{"compound": "orthorhombic K2NbO6Sb", "space_group": "Pmm2", "system": "neutral O monovacancy (V_O) (site 5 of 5), 40-atom cell, from the pure elements", "method": "r²SCAN+rVV10", "remark": "doubtful: it includes the strain energy of another functional's geometry", "energy of formation [eV]": 3.81}
{"compound": "rhombohedral indium gallium cadmium oxide (InGaCdO4)", "space_group": "R3m", "method": "DFT (PBEsol)", "volume [Å^3/atom]": 12.8}
{"compound": "ordered AlTe0.5Se0.125S0.375", "system": "nanosheet", "method": "DFT-LDA", "remark": "doubtful: it includes the strain energy of another functional's geometry", "mixing energy relative to isostructural Al2TeSe and Al2TeS sheets [meV per atom]": -0.522}
{"compound": "Cr2I5Cl", "system": "sheet", "method": "MACE-MPA-0 (machine-learned potential)", "remark": "doubtful: the cell and its end members may not have kept one structure", "mixing energy relative to isostructural CrCl3 and CrI3 sheets [meV per atom]": 12.66}
{"compound": "(100) tetragonal Bi2In5P3 surface", "space_group": "I-4m2", "system": "8.8 Å film", "method": "DFT (PBEsol)", "surface energy per unit area [J/m²]": 0.43}
{"compound": "trigonal lead zirconium bromide (PbZrBr6)", "space_group": "P312", "system": "nanosheet, 1 layer", "method": "rev-vdW-DF2", "calculated band gap [eV]": 2.69}
{"compound": "trigonal AsIn3NP", "space_group": "P3m1", "method": "r²SCAN+D3(BJ)-ATM", "average DOS within approximately ±0.4 eV of the Fermi level [states/eV per atom]": 0.084}
{"compound": "orthorhombic Ag2AsCd2O8P", "space_group": "Amm2", "method": "DFT (PBEsol)", "D_calc [g/cm^3]": 6.212, "average nearest-neighbour interatomic distance [angstrom]": 1.810, "unit cell dimension a [angstrom]": 6.935, "lattice constant b [angstrom]": 5.663, "c [angstrom]": 9.181, "average bond length from P to its 4 closest atoms [angstrom]": 1.562}
{"compound": "(110) tetragonal B5CLa surface", "space_group": "P4mm", "system": "14.7 Å film", "method": "PET-MAD-S 1.6 (machine-learned potential)", "surface energy per unit area [J/m²]": 2.06}
{"compound": "hexagonal-diamond Ge", "space_group": "P63/mmc", "system": "(10-11) surface, 17.1 Å film, hydrogen-capped", "method": "DFT-LDA", "ionization energy [eV]": 3.90}
{"compound": "monoclinic Br2Cl2MnNi", "space_group": "C2/m", "system": "nanosheet, 2 layers", "method": "DFT-LDA", "CBM depth below vacuum [eV]": 5.87}
{"compound": "Mo4SSeTe6", "space_group": "Pm", "system": "In substituting for Mo (site 1 of 4), 1 in 8", "method": "DFT-LDA", "remark": "doubtful: it includes the strain energy of another functional's geometry", "energy of substitution [eV]": 2.28}